Calculations on In4GaAsSb4 [Imm2] (-0.8% biaxial strain in the (001) plane) with r2SCAN meta-GGA yield a lattice constant a of 4.488 Å, a lattice constant b of 4.489 Å, a lattice constant c of 32.09 Å, a density of 5.604 g/cm³, a mean distance to the nearest neighbour of 2.734 Å and a shortest distance from As to its first shell of neighbours of 2.683 Å.

With MACE-MPA-0 (machine-learned potential), we obtain for As2O3 [R3m] (remark: doubtful: it includes the strain energy of another functional's geometry) a formation energy of -1.25 eV/atom. In experiments on As2O3 (monoclinic, P21/c), the formation enthalpy is -156.29 kcal/mol (298 K).

With r2SCAN meta-GGA, we obtain for tetragonal intermetallic NiCuAl2 [No. 123] (biaxially strained by +2% in the (001) plane) a lattice constant a of 2.960 Å, a lattice constant c of 5.694 Å, a density of 5.864 g/cm³, a mean distance to the nearest neighbour of 2.515 Å, a shortest distance from Al to its first shell of neighbours of 2.497 Å and a longest distance from Al to its first shell of neighbours of 2.970 Å.

Calculations on tetragonal intermetallic Ba2Sr2Zn [No. 139] with AM05 yield a density of states within about 0.2 eV of the Fermi level of 0.970 states/eV per atom.

With DFT (PBEsol), we obtain for monoclinic CoCaS2O8 [No. 12] (parallel spin alignment) (remark: doubtful) a computed band gap of 0.34 eV.

Calculations on tetragonal erbium tin oxide (ErSnO) [No. 129] with r2SCAN meta-GGA yield a density of states within about 0.2 eV of the Fermi level of 1.131 states/eV per atom, a spin polarisation near the Fermi level of -82.36 % and a largest spin moment on one atom of 2.911 μB.

With TASK, we obtain for MgCd4S4Te [I-4m2] a computed smallest direct gap of 2.134 eV.

Calculations on rhombohedral AgLaSeTe [No. 166] with DFT (PBEsol) yield a volume of 28.2 Å³/atom.